Calculated properties

Formula  Space group  System  Functional  Remark  Result
orthorhombic TaMoTe4  Amm2  -  BEEF-vdW  -  electronic density of states near the Fermi level (within about 0.2 eV) 0.651 states/eV per atom
orthorhombic Sc3Pt2Ga  Immm  ε_biax = +1% in the (010) plane  r2SCAN  -  electronic density of states near the Fermi level (within about 0.2 eV) 0.487 states/eV per atom; energy relative to the unstrained structure 1.524 meV/atom; average of the two in-plane principal stresses (tension taken as positive) 1.417 GPa
orthorhombic B4PNSb2  Pmm2  -  AM05  -  electronic density of states near the Fermi level (within about 0.2 eV) 0.076 states/eV per atom
hexagonal Y3Sc3RhPbSi  P-6  ε_biax = -1.2% in the (0001) plane  PBEsol  doubtful: the average over energy may be far from the value at the Fermi level itself, and can even change the other way  electronic density of states near the Fermi level (within about 0.2 eV) 1.024 states/eV per atom
tetragonal Pd5InSb  P4/mmm  -  r2SCAN  -  electronic density of states near the Fermi level (within about 0.2 eV) 0.189 states/eV per atom
tetragonal LiNbPt2  P4/mmm  -  PBEsol  -  electronic density of states near the Fermi level (within about 0.2 eV) 0.587 states/eV per atom
trigonal Pt2ZnGe2  P-3m1  under 8 GPa pressure  HSEsol  -  electronic density of states near the Fermi level (within about 0.2 eV) 0.205 states/eV per atom; Voigt–Reuss–Hill shear modulus 41.88 GPa; polycrystalline Young's modulus (Hill) 117.2 GPa; elastic stiffness constant C11 220.9 GPa; elastic stiffness constant C12 156.0 GPa; elastic stiffness constant C13 181.7 GPa
orthorhombic TaWMo4CuIr  Pmm2  biaxially strained by +3% in the (010) plane, cell otherwise fixed  HSE06  doubtful: the average over energy may be far from the value at the Fermi level itself, and can even change the other way  electronic density of states near the Fermi level (within about 0.2 eV) 0.635 states/eV per atom
PdCuGa2  P4/mmm  -  r2SCAN  -  electronic density of states near the Fermi level (within about 0.2 eV) 0.285 states/eV per atom; Fermi velocity averaged over the Fermi surface 8.865 10⁵ m/s
orthorhombic Rh5Cu2  Immm  +1.2% uniaxial deformation along [001]  HSE06  -  electronic density of states near the Fermi level (within about 0.2 eV) 0.764 states/eV per atom; energy relative to the unstrained structure 1.468 meV/atom; uniaxial stress (tension positive) 2.927 GPa
monoclinic Ni2ZrTi  C2/m  under 5 GPa pressure  r2SCAN  -  electronic density of states near the Fermi level (within about 0.2 eV) 0.528 states/eV per atom
monoclinic Y4CoNi3Sn2  Cm  biaxially strained by -1.5% in the (010) plane, cell otherwise fixed  HSE06  -  electronic density of states near the Fermi level (within about 0.2 eV) 0.405 states/eV per atom; energy relative to the unstrained structure 6.212 meV/atom; average of the two in-plane principal stresses (tension taken as positive) -3.480 GPa
monoclinic HfPt2Se3Te3  Cm  at the lattice parameters of VPt2Se3Te3  r²SCAN+rVV10  -  electronic density of states near the Fermi level (within about 0.2 eV) 0.254 states/eV per atom
orthorhombic NbSnO4  Cmmm  -  v2-sregTM  -  electronic density of states near the Fermi level (within about 0.2 eV) 0.270 states/eV per atom
tetragonal ZrAgGe2  P4/nmm  -  PBEsol  doubtful  electronic density of states near the Fermi level (within about 0.2 eV) 0.442 states/eV per atom
tetragonal CuSiP2  I-42d  -1.2% uniaxial deformation along [100]  r2SCAN  -  electronic density of states near the Fermi level (within about 0.2 eV) 0.535 states/eV per atom; energy relative to the unstrained structure -0.054 meV/atom; uniaxial stress (tension positive) 0.019 GPa
trigonal Cu7Ag2  P-31m  sheared by +1.5% between the [0001] and [1-100] axes  HSE06  doubtful  electronic density of states near the Fermi level (within about 0.2 eV) 0.197 states/eV per atom
Ti5V2  I4/mmm  -  PBEsol  -  electronic density of states near the Fermi level (within about 0.2 eV) 1.694 states/eV per atom
rhombohedral TaZrCN  R-3m  -  PBEsol  -  electronic density of states near the Fermi level (within about 0.2 eV) 0.284 states/eV per atom
NiAs-type NbS  P63/mmc  under 5 GPa pressure  MS2  -  electronic density of states near the Fermi level (within about 0.2 eV) 0.655 states/eV per atom; Fermi velocity averaged over the Fermi surface 5.488 10⁵ m/s
orthorhombic HfZr2CoNi2Al3  Amm2  ε_biax = -1% in the (001) plane  r2SCAN  -  electronic density of states near the Fermi level (within about 0.2 eV) 0.611 states/eV per atom; energy relative to the unstrained structure 2.359 meV/atom; average of the two in-plane principal stresses (tension taken as positive) -2.345 GPa
Mo2Zn2C  P63/mmc  -  PBEsol  -  electronic density of states near the Fermi level (within about 0.2 eV) 0.767 states/eV per atom
orthorhombic Co3Pt2PdNi2  Pmmm  +2.4% uniaxial deformation along [001]  r2SCAN  -  electronic density of states near the Fermi level (within about 0.2 eV) 0.802 states/eV per atom; near-E_F spin polarization -63.50 %; maximum local spin moment 2.157 Bohr magnetons; energy relative to the unstrained structure 3.599 meV/atom; uniaxial stress (tension positive) 3.987 GPa
hexagonal HfTiAsP  P63mc  -  HSE06  -  electronic density of states near the Fermi level (within about 0.2 eV) 0.209 states/eV per atom; Voigt–Reuss–Hill shear modulus 90.41 GPa; polycrystalline Young's modulus (Hill) 224.3 GPa; elastic stiffness constant C11 224.8 GPa; elastic stiffness constant C12 92.76 GPa; elastic stiffness constant C13 102.0 GPa